Simulation summary

SrSnF₆ (space group Fm3̄m, cubic), (001) slab, film 8.7 angstroms in thickness; r²SCAN+D3(BJ); ionization energy: 9.7 eV
NbW (space group P4/nmm), (110) surface, 11.2 Å film; DFT-LDA; density of states within about 0.2 eV of the Fermi level: 1.300 states/eV per atom
CaLaAgTe₃ (space group P2₁/m, monoclinic), (010) slab, film 6.5 angstroms in thickness; DFT (PBEsol); mean distance to the nearest neighbour: 2.887 Å; distance between the film's outermost nuclei: 5.766 Å; shortest distance between two atoms: 2.717 Å
MgTi₂Rh₃ (space group P4/mmm, tetragonal), V_Rh (q = 0) defect (next to 4 Mg, 6 Rh and 4 Ti), 24-site supercell; HSE03; density of states within about 0.4 eV of the Fermi level: 0.537 states/eV per atom
FeRh₂Al₈ (space group Immm, orthorhombic), (001) slab, film 5.3 angstroms in thickness; HSE06 hybrid DFT (remark: not the ground state; doubtful: it includes the strain energy of another functional's geometry); surface energy: 1.8 J/m2
SrAuAs (space group P6₃/mmc, hexagonal), (112̄0) slab, film 11.1 angstroms in thickness; DFT-LDA; work function: 3.8 eV
VMn5Ga4 (space group P4/mmm), (110) surface, 4.0 Å film; DFT-LDA (remark: doubtful); net moment: 1.2 μB/atom
La₃IrPd₂Sn₃ (space group P6̄2m, hexagonal), (101̄0) slab, film 19.6 angstroms in thickness; r2SCAN meta-GGA; surface energy: 1.1 J/m2
YTiNO₂ (space group I2₁2₁2₁, orthorhombic), V_Ti (q = 0) defect, 40-site supercell; HSE06 hybrid DFT (remark: doubtful); calculated widest gap near the Fermi level: 1.432 eV
Cr₂Nb₂C₃Si (space group P3m1, trigonal); HSE06 hybrid DFT; density of states within about 0.4 eV of the Fermi level: 0.258 states/eV per atom; spin polarisation near the Fermi level: 15.90 %; largest spin moment on one atom: 2.578 μB
Ba₄Se₂IBr (space group P2/m, monoclinic), Te_Se defect (site 2 of 2), 1 of 8 replaced; BEEF-vdW (remark: doubtful: it includes the strain energy of another functional's geometry); substitution energy: 0.7 eV
ScSnTe (space group P4/nmm, tetragonal); r²SCAN+SOC; volume: 25 Å³/atom
In₃Te (space group Pnma, orthorhombic), (001) slab, film 6.5 angstroms in thickness; DFT (PBEsol); density of states within about 0.2 eV of the Fermi level: 0.422 states/eV per atom
LaSnO (space group P4/nmm), (100) surface, 6.1 Å film; HSE06 hybrid DFT (remark: doubtful: it includes the strain energy of another functional's geometry); surface energy: 0.6 J/m2
La5Ga2 (space group C2/c); r²SCAN+D3(BJ); calculated band gap: 0.0 eV
HfTiNi2 (space group P21/m); MACE-MPA-0 (machine-learned potential); energy of formation: -0.5 eV/atom
Mg₄Zr₅ (space group I4/mmm, tetragonal), (100) slab, film 4.7 angstroms in thickness; vdW-DF3-opt1; density of states within about 0.2 eV of the Fermi level: 1.417 states/eV per atom
Sr₄SnP (space group P4/mmm, tetragonal); r2SCAN meta-GGA; density of states within about 0.4 eV of the Fermi level: 0.376 states/eV per atom
Mg₃Cd₂ZnTe₆ (space group P4̄m2, tetragonal), Bi_Te defect (site 2 of 3), 1 of 24 replaced; HSE06 hybrid DFT (remark: doubtful: it includes the strain energy of another functional's geometry); substitution energy: 2.6 eV
IrCo₂ (space group P3̄m1, trigonal), Ni_Co defect (site 4 of 4), 12.5% Ni substitution; HSE06 hybrid DFT (remark: not the ground state); net spin moment of the cell: 17.38 μB
alpha-Sr₂VO₄ (space group I4/mmm, tetragonal), Mn_V defect, 1 of 5 replaced; r2SCAN meta-GGA; lattice constant a: 3.803 Å; lattice constant c: 12.62 Å; mean distance from the doped site to its 6 nearest neighbours: 1.909 Å; change in volume per atom: -0.195 %
tetragonal SnTiO3 (space group P4mm); DFT (PBEsol) (remark: doubtful); mean electron mass: 0.99 m_e
AcSCl (space group F4̄3m, cubic), (110) slab, film 12.3 angstroms in thickness; HSE06 hybrid DFT; calculated smallest direct gap: 4.221 eV
IrCo₅ (space group P6̄2m, hexagonal), Fe_Co defect (next to 9 Co and 3 Ir), 1 of 30 replaced; DFT (PBEsol); substitution energy: 0.1 eV
zirconium tungstate (ZrW₂O₈) (space group P3̄m1, trigonal), two-dimensional crystal, layer count 2; r²SCAN+D3(BJ); cleavage energy: 0.6 J/m2
Si₂SSe₃ (space group Cm, monoclinic), As_Se defect (site 3 of 3), 1 of 18 replaced; GW (G0W0 from r²SCAN); calculated widest gap near the Fermi level: 2.121 eV; calculated gap between filled and empty levels: 2.121 eV
PdNiAu₆ (space group I4/mmm, tetragonal), (100) slab, film 6.0 angstroms in thickness; r2SCAN meta-GGA (remark: doubtful); surface energy: 1.2 J/m2
Ta₃WMo₂ (space group P4/mmm, tetragonal); r²SCAN+rVV10; volume: 17 Å³/atom
ScTiSnN (space group P6₃mc, hexagonal); r²SCAN+SOC; density of states within about 0.2 eV of the Fermi level: 0.468 states/eV per atom
HfTiSi (space group P31m, trigonal), V_Hf (q = 0) defect, 27-site supercell; DFT (PBEsol); density of states within about 0.4 eV of the Fermi level: 0.787 states/eV per atom
Co₅Ni₂, (001)-oriented film, ~11 Å slab cut parallel to {210} of the cubic parent structure, with Cu occupying the outermost Co sites; DFT (PBEsol); mean distance to the nearest neighbour: 2.420 Å; height between the outermost atoms: 10.01 Å; distance from a replaced site to the nearest atom of the rest of the film: 2.434 Å
SiGe (space group Pmma, orthorhombic), (001) slab, H-passivated thin film, t = 16.6 Å; SCAN+rVV10; electron affinity: 3.8 eV